amorphous Ga-Zn mixed oxide with a molar Ga-to-Zn ratio of 1:5, Zn atom (bonded to 4 O; 3.43 Å from the defect) at interstitial H (charge -1; as H on metal; nearest metals Zn at 1.6 Å, Zn at 1.6 Å, Zn at 2.8 Å, Zn at 2.9 Å and Zn at 3.2 Å) / r2SCAN (remark: not checked against measurements; a learned potential made the glass; usually not the lowest form at this charge; includes a lasting rearrangement of the glass; without the cell's charged background, about 0.2 eV higher per unit of positive charge; with the core hole its sign may differ) / ΔE_B(Zn 1s, initial state) with respect to the pristine-film Zn average: 0.25 eV / initial-state ΔBE(Zn 1s) vs. the same atom without the defect: -0.20 eV
fluorinated monoclinic HfO₂(-111) with a surface F density of 18.3 × 10¹⁴ cm⁻², C atom (bonded to 3 H and C; 1.4 Å above the adsorbate-free surface's top heavy atom) of intact adsorbed ZnEt2, adsorbed at an areal density of 0.76/nm² / r2SCAN ΔSCF on r2SCAN+rVV10 geometries (remark: its lab check passed, but had no case like this; the surface is metastable, as it has a lower form; a bond of the surface opens) / BE(C 1s) relative to E_vac of the surface prior to adsorption (single-line experimental calibration): 290.28 eV
amorphous oxide with a metal composition of In:Ga:Zn = 1:3:2, O atom (bonded to 1 In, 1 Ga and 2 Zn; 2.77 Å from the defect) at an O vacancy holding one H (charge +1; as H on metal; the missing O was bonded to 3 Ga; nearest metals Ga at 1.8 Å, Ga at 1.8 Å, Ga at 3.3 Å, Ga at 3.4 Å and Ga at 3.4 Å) / r2SCAN (remark: such values missed their lab check; a learned potential made the glass; the sign means little, as η is near 1) / electric quadrupole coupling constant C_Q of the O-17 nucleus: -2.29 MHz / electric field gradient asymmetry parameter: 0.90
aqueous oxidation of the Si-Si bond of SiH(OSiH3)2-SiH3 (a cluster model of silicon's native oxide) by peracetic acid with HF, stepwise oxidation mechanism, with 3 additional explicit waters, etchant as a preformed complex at 1 M / ωB97M-V/SMD//B3LYP-D4 (remark: this method missed its lab check) / reactant-complex free energy at 25 °C, referenced to the free reactants: 30.9 kJ mol⁻¹ / first transition-state Gibbs energy referenced to infinitely separated reactants (silicon–oxygen bond formation and 3 hydrogen transfers, 25 °C): 73.4 kJ mol⁻¹ / free energy of the adduct intermediate relative to the isolated reactants at 25 °C: 66.7 kJ mol⁻¹ / ΔG‡ of TS2 for Si–O formation with Si–Si cleavage, O–O cleavage and H transfer at 25 °C, measured from the separated reactants: 94.6 kJ mol⁻¹ / product-complex free energy at 25 °C, referenced to the free reactants: -532.8 kJ mol⁻¹
monoclinic ZrO2 (P21/c), Ge on Zr's site next to Si on Zr's site, charge +1, spin 1/2, about C1 symmetry, nucleus: Zr with 7 O at 2.04 to 2.29 Å, 2.19 Å from the atom with the most spin / HSE06 / C_Q(⁹¹Zr): -30.0 MHz / asymmetry parameter η: 0.26 / N↑ − N↓ in the atom's Voronoi cell: -0.003 electrons / integrated s spin density inside the atomic PAW sphere: -0.001 electrons / d contribution to the site's PAW-sphere spin magnetisation: -0.004 electrons
oxidation of the Si–Ge bond in SiGe (modeled as a SiH(GeH₃)(OH)-GeH₃ cluster) by H₂O₂ together with F⁻ in aqueous solution, stepwise oxidation mechanism, with 3 additional explicit waters, etchant as a preformed complex at 1 M / LC-ωPBE-D3(BJ)/SMD//B3LYP-D4 (remark: this method missed its lab check; the change with temperature is unreliable; ωB97M-V's barriers for Ge and SiGe are far above those from measured etch rates) / decadic logarithm of the Eyring–Polanyi rate per bond in s⁻¹ at 80 °C with the pre-formed etchant complex at 1 mol dm⁻³: -1.7
4H-carborundum, complex formed by a Sc-on-Si substitution and a Sc-on-Si substitution (Sc_Si–Sc_Si), 4H polytype, charge -1, spin 1/2, on the quasi-cubic site of Si and the quasi-cubic site of Si, about C1 symmetry, nucleus: C with 4 Si at 1.87 to 1.90 Å, 2.85 Å from the atom with the most spin / PBEsol on HSE06 geometries / A_iso(¹³C): 5.09 MHz / dipolar part of the ¹³C hyperfine interaction, (A∥ − A_iso)/2: 6.91 MHz / N↑ − N↓ in the atom's Voronoi cell: 0.061 electrons
Si(100)-(2×1), with one H on each dimer atom, then modified (H replaced by Br: 6.8 per nm²), recoil ejection of SiBr from the surface, kick along the outward normal to the group SiBr as a whole, which has 3 Si-Si bonds to the surface and whose Si lies 2.10 Å below the highest atom, 1.18 nm² cell at 0 K, one trajectory after a recoil of 16.44 eV / r2SCAN molecular dynamics / largest substrate-atom displacement u_max at the instant the emitted SiBr gets clear: 0.48 Å
N vacancy near the interface of Si₃N₄ on the polar faces of GaN, 2.2 Å from the N-face GaN (000-1) interface (interface 2) into the amorphous Si₃N₄, bonded to 3 Si / r2SCAN (remark: one site in one model; one charge is only metastable; the glass itself may hold the carrier; the same calculation in HSE06 missed its lab check) / 0/-1 trap level above the GaN valence band edge: 3.35 eV
In_P near the Al₂O₃/InP(001) interface with In termination of the InP, 7.8 Å into the InP from interface 2, the lower cation-terminated (001) face of InP against Al2O3, at a site bonded to 4 In / HSE06 (remark: one site in one model; this method missed its lab check) / 115In isotropic hyperfine interaction at the main spin-bearing atom, charge state -1: -88.8 MHz
cubic aluminum monophosphide (F-43m), interstitial F at the core of the 30° Shockley partial dislocation with P core atoms, Burgers vector 1/6⟨112⟩, line along ⟨110⟩, glide plane (111), core structure: glide set, with its core atoms paired along the line, one defect per 15.5 Å of line / r2SCAN (remark: this method missed its lab check in Si; includes the potential of a charged line, which depends on the cell) / binding energy to the dislocation (positive = attractive) at a Fermi level 1.04 eV above the VBM: 1.38 eV / binding energy to the dislocation (positive = attractive) at a Fermi level 1.38 eV above the VBM: 1.38 eV
tetragonal ordered Ge₀.₂₅Si₀.₇₅ (P-4m2), Ba-on-Ge substitution (Ba_Ge), atomically ordered alloy / DD-RSH-CAM (remark: a charge may not be stable; this method missed its lab check) / double acceptor level (−1/−2) below E_c: 0.02 eV
Bi diffusion in bulk fcc Ir / PBEsol (remark: the same calculation in r2SCAN missed its lab check) / E_a (diffusion, incl. any defect formation): 3.83 eV
an N vacancy near the interface of SiO2 on Si3N4 (model 2), 4.9 Å into the amorphous Si3N4 from interface 2, at a site bonded to 3 Si, Fermi level at the VBM of amorphous Si3N4, against N2 molecules / HSE06 (remark: one site in one model; not checked against measurements) / formation energy for a defect charge of +1: 1.11 eV / formation energy for a defect charge of -1: 5.87 eV
amorphous In-Ga mixed oxide with a molar In-to-Ga ratio of 2:1, O atom (bonded to 4 In; 2.81 Å from the defect) at interstitial H (charge +1; as a hydroxyl; nearest metals In at 2.5 Å, In at 2.6 Å, Ga at 2.6 Å, In at 3.0 Å and In at 3.3 Å) / r2SCAN (remark: not checked against measurements; a learned potential made the glass; without the cell's charged background, about 0.2 eV higher per unit of positive charge; with the core hole its sign may differ) / ΔE_B(O 1s, initial state) with respect to the pristine-film O average: 0.01 eV / initial-state ΔBE(O 1s) vs. the same atom without the defect: -0.04 eV
Nb₂O₅ glass, reaction Nb-O + H2S → Nb-SH + H-O of one molecule with one Nb-O bond, in the product, at one 1.83 Å Nb–O bond picked for a low product, with the attacked Nb bonded to 5 O, and the leaving O to 2 Nb at 109° to the bond / r2SCAN+rVV10 (remark: a learned potential made the glass; other bonds change too; the attacked bond doesn't fully break) / Nb···O separation of the attacked centre and the leaving atom: 2.04 Å / Nb–S_mol distance at the attacked Nb: 2.46 Å / S(molecule)–H(transferred) distance: 2.97 Å / O(leaving)–H(transferred) distance: 0.98 Å
CH₂CHCH₂* → CH₂CHCH* + H* on Si-precovered Co/Si-terminated CoSi(100) (13.7 Si/nm²), surface cell area 1.17 nm² / harmonic transition-state theory on optB88-vdW//rev-vdW-DF2 (remark: the same calculation in rev-vdW-DF2 missed its lab check on clean surfaces' barriers; the surface itself rearranges; the layer rearranges into a higher form than its reference, and a lower one may exist) / log10 of the forward rate constant in s⁻¹ at 200 °C: -6.2 / log10 of the forward rate constant in s⁻¹ at 300 °C: -2.8 / log10 of the forward rate constant in s⁻¹ at 400 °C: -0.3 / log10(k_rev/s⁻¹) at 300 °C, per site at unit coverages: -4.4
polar orthorhombic (Pca21) Hf₀.₅Zr₀.₅O₂ with Ba on 3.12% of the cation sites and compensating vacancies on 1.56% of the O sites, epitaxially strained to the (001) plane of the polar phase at -1% biaxial strain, in its own lowest-energy orientation, single Zr₁₆Hf₁₅BaO₆₃ SQS / HSE06 on r2SCAN+rVV10 geometries (remark: not checked against measurements) / calculated band gap (counting any defect levels): 5.46 eV
the reaction RhCl(CO)2* + BH2* → Rh(CO)2* + BH2Cl* on Rh(100) / optB88-vdW//rev-vdW-DF2 (remark: the same calculation in rev-vdW-DF2 missed its lab check; only an estimate, as no saddle converged; further bonds break past the saddle) / energy barrier measured from the isolated adsorbed reactants: 1.07 eV
reaction Si2H6* → 2 SiH3* on Si-terminated tetragonal MoSi2(112) precovered with 1.8 C6H6 per nm², surface cell area 1.65 nm² / RPBE//rev-vdW-DF2 (remark: an adsorbed state may be short-lived) / reverse reaction barrier with respect to separately adsorbed products: 1.98 eV
polar orthorhombic (Pca21) HfO₂ with Gd on 6.25% of the cation sites and compensating vacancies on 1.56% of the O sites, (111) layer under equibiaxial strain of -1%, one Hf₃₀Gd₂O₆₃ special quasi-random cell, domain-wall-free switching with interchange of spacer and polar sublayers / r2SCAN (remark: not checked against measurements) / energy barrier for polarization reversal: 66.6 meV per formula unit / E_reversed − E_initial (dopants fixed in place): 18.9 meV per formula unit / spontaneous polarization P_s (half the switched charge along c): 49.6 μC/cm²
polar o-Hf₀.₅Zr₀.₅O₂ co-doped with cation-site Al (3.12%) and anion-site H (1.56%), mechanically free, single SQS configuration Zr₁₆Hf₁₅AlO₆₃H, uniform polarization flip, spacer layers turn polar and polar layers turn into spacers / r2SCAN (remark: the same calculation in r2SCAN+rVV10 missed its lab check; another path to the same state is lower; real films switch at far lower fields) / intrinsic coercive field for forward switching, from the steepest slope of the energy path: 14.1 MV/cm / intrinsic switching field from the maximum slope of the energy path, backward: 11.7 MV/cm
amorphous oxide with a metal composition of In:Ga:Zn = 1:3:6, O atom (bonded to 2 Ga and 2 Zn; 2.59 Å from the defect) at an O vacancy holding one H (charge -1; as H on metal; the missing O was bonded to 1 Ga and 3 Zn; nearest metals Zn at 1.7 Å, Ga at 1.8 Å, Zn at 2.1 Å, Zn at 2.1 Å and Ga at 3.4 Å) / r2SCAN (remark: such values missed their lab check; a learned potential made the glass; it may ionize in a larger cell; metals trap two of the electrons, and in HSE06 such forms are almost never as stable as charge +1) / electric quadrupole coupling constant C_Q of the O-17 nucleus: -2.42 MHz / electric field gradient asymmetry parameter: 0.23
orthorhombic InPd₂ (Pnma) / HSE06 (remark: not checked against measurements) / areal ballistic conductance for transport normal to the (111) plane: 0.588 ×10¹⁵ S/m² / ballistic conductance per area, mean over all planes: 0.578 ×10¹⁵ S/m²
polar orthorhombic (Pca21) ZrO₂ with La on 6.25% of the cation sites and compensating vacancies on 1.56% of the O sites, (111) layer under equibiaxial strain of +2%, one Zr₃₀La₂O₆₃ special quasi-random cell, domain-wall-free switching through Pbcm with oxygen displaced across the cation layers / r2SCAN+rVV10 / mean anion displacement relative to the cations: 0.772 Å / effective anion charge averaged over the switching path: -2.02 e
elementary step cyclo[CH(SiCl₃)CHCHCHCH]* → cyclo[CH(SiCl₂)CHCHCHCH]* + Cl* on ZrSi₂(021) with Si termination (lattice setting c < a < b) / harmonic transition-state theory on rev-vdW-DF2 (remark: this method missed its lab check on barriers; DFT didn't follow the whole path) / log10 of the forward rate constant in s⁻¹ at 200 °C: 0.0 / log10 of the forward rate constant in s⁻¹ at 300 °C: 2.1 / log10 of the forward rate constant in s⁻¹ at 400 °C: 3.6 / log10(k_rev/s⁻¹) at 300 °C, per site at unit coverages: -5.3 / common logarithm of the reaction probability per molecule striking the surface from the gas at 300 °C: -4.3
amorphous oxide with a metal composition of In:Ga:Zn = 2:3:1, Zn atom (bonded to 4 O; 3.00 Å from the defect) at an O vacancy holding one H (charge -1; as H on metal; the missing O was bonded to 1 In and 2 Ga; nearest metals Ga at 1.7 Å, In at 1.8 Å, Ga at 2.1 Å, Ga at 3.0 Å and Ga at 3.5 Å) / HSE06 on r2SCAN geometries (remark: such values missed their lab check; a learned potential made the glass; the structure isn't a minimum in HSE06; metals trap two of the electrons, and in HSE06 such forms are almost never as stable as charge +1; includes a lasting rearrangement of the glass) / C_Q(⁶⁷Zn): 23.8 MHz
gas-phase addition pathway from WOCl₄ + HF to W(OH)Cl₄F / ωB97M-V//ωB97X-D3(BJ) / Eckart κ(T) for the highest transition state at T = 100 °C: 2.8 / Eckart κ(T) for the highest transition state at T = 200 °C: 1.8 / Eckart κ(T) for the highest transition state at T = 300 °C: 1.5 / Eckart κ(T) for the highest transition state at T = 400 °C: 1.3
polar orthorhombic (Pca21) Hf0.5Zr0.5O2 with Mg on 6.25% of the cation sites and compensating vacancies on 3.12% of the O sites, (111) film at -2% biaxial strain, one quasi-random Hf15Zr15Mg2O62 cell, single domain, axis 1 the long one and 3 along the polarization as counted from fluorite / r2SCAN+rVV10 (remark: not checked against measurements) / stiffness tensor element c44: 78 GPa / stiffness tensor element c55: 83 GPa / stiffness tensor element c66: 101 GPa
gaseous TaCl4(NSi2H6), name: tetrachloro(disilylamido)tantalum / binary-encounter-Bethe (BEB) theory on G0W0 levels//ωB97X-D3(BJ) (remark: not checked against measurements) / Maxwell-averaged electron ionisation rate coefficient ⟨σv⟩ at T_e = 2 eV: 5.2e-16 m³/s / Maxwell-averaged electron ionisation rate coefficient ⟨σv⟩ at T_e = 3 eV: 5.2e-15 m³/s / Maxwell-averaged electron ionisation rate coefficient ⟨σv⟩ at T_e = 5 eV: 3.8e-14 m³/s / Maxwell-averaged electron ionisation rate coefficient ⟨σv⟩ at T_e = 10 eV: 2e-13 m³/s
CHF₃ on the hydroxylated (111) surface of cubic bixbyite In₂O₃, 3.4 bridging OH nm⁻², adsorbed without dissociation, 0.56/nm² / rev-vdW-DF2//r2SCAN+rVV10 (remark: not checked against measurements) / adsorption energy (negative if bound): -0.41 eV
ligand-dissociation step Mo(cyclo[C(CHCH₃)CHCHCHCH])* ⟶ Mo* + cyclo[C(CHCH₃)CHCHCHCH]* at the Mo(110) surface / harmonic transition-state theory on r2SCAN+rVV10//rev-vdW-DF2 (remark: the same calculation in rev-vdW-DF2 missed its lab check on barriers; an adsorbate's ring lies on the surface, and has nearly left its metal) / log10 of the forward rate constant in s⁻¹ at 200 °C: 10.6 / log10 of the forward rate constant in s⁻¹ at 300 °C: 11.0 / log10 of the forward rate constant in s⁻¹ at 400 °C: 11.4